When the decomposition of surface-bound MoO₃ to surface-bound MoO₂ and oxygen adatom on Mo(111) is calculated with harmonic transition-state theory on rev-vdW-DF2 (remark: this method missed its lab check on barriers), the log10 of the rate constant of the forward reaction in s⁻¹ at 200 °C is 5.8, the log10 of the rate constant of the forward reaction in s⁻¹ at 300 °C is 7.0, the log10 of the rate constant of the forward reaction in s⁻¹ at 400 °C is 7.9, the log10(k_rev/s⁻¹) at 300 °C, per site at unit coverages is 8.9 and the common logarithm of the reaction probability per molecule striking the surface from the gas at 300 °C is 0.0.
We ran PBE0-D3(BJ)//ωB97X-D3(BJ) on the gas-phase ion-pair formation e⁻ + GaMe(nPr) → GaMe⁺ + nPr⁻ + e⁻ (remark: not checked against measurements) and found that its 0 K thermochemical threshold energy is 9.15 eV.
When cyclo[CH2CH2CHCHCH] adsorbed on Al-terminated Al3Ta(110) is calculated with optB88-vdW//rev-vdW-DF2 (remark: the same calculation in rev-vdW-DF2 missed its lab check), the energy of formation from CH₄(g) and H₂(g) is 4.28 eV.
When the HfH⁺ + H dissociation pathway of isolated HfH₂⁺ is calculated with ωB97M-V//ωB97X-D3(BJ) (remark: not checked against measurements; spin-contaminated), the ΔE_diss(0 K) is 2.59 eV.
When an O atom (bonded to 1 Si at 1.70 Å, 1 Zr at 2.06 Å and 1 Hf at 2.20 Å; 2.2 Å from the defect's centre; 0.1 Å into the amorphous SiO2 from the interface) at an O vacancy (charge -2; 0.3 Å into the orthorhombic Hf0.5Zr0.5O2 from the interface) in a stack of (100)-oriented orthorhombic Hf₀.₅Zr₀.₅O₂ on amorphous SiO₂ is calculated with r²SCAN ΔSCF on HSE06 geometries (remark: atoms' shifts narrowly missed their lab check; one small model of the interface; the alloy is an ordered stand-in; includes this model's interface dipole), the core-level O 1s binding-energy shift (relative to the mean line inside the orthorhombic Hf0.5Zr0.5O2 without the defect) is -0.53 eV.
We ran scalar-relativistic Hartree-Fock on the fluorine–rhodium neutral-atom pair in isolation (lowest state found, E(AB) − E(A) − E(B)) (remark: not checked against measurements) and found that its pair potential V(r) at r = 1.1 Å is 32.12 eV, its pair potential V(r) at r = 1.2 Å is 19.00 eV, its pair potential V(r) at r = 1.3 Å is 10.82 eV, its pair potential V(r) at r = 1.4 Å is 5.505 eV, its pair potential V(r) at r = 1.5 Å is 2.278 eV and its pair potential V(r) at r = 1.6 Å is 0.313 eV.
When F_C in 3C-carborundum ([defect] = 1×10²⁰ cm⁻³, q = +3, ignoring scattering from mobile carriers) is calculated with r²SCAN + T-matrix and Boltzmann transport (remark: this method missed its lab check on dopants that give free carriers; rough, as a distortion around the defect is nearly unstable), the κL (300 K, defect mass perturbation only) is 487 W m⁻¹ K⁻¹.
We ran DFT-r2SCAN on Al_La in hexagonal lanthanum sesquioxide in P3̄m1 (minimum-energy configuration at every charge state) (remark: the supercell may bias an open shell's anisotropy; unreliable, as a carrier is only weakly bound; not checked against measurements) and found that its gradient of formation energy against tensile biaxial strain, (001) plane, charge -1, p-type limit (EF at VBM) is 143 meV/%, its rate of change of the formation energy with uniaxial-stress tensile strain along [100], q = -1, Fermi energy at the valence band edge, lowest value over orientations is 18 meV/% and its maximum strain derivative of the defect formation energy over orientations, uniaxial tension along [100], charge state -1, Fermi level at the VBM is 32 meV/%.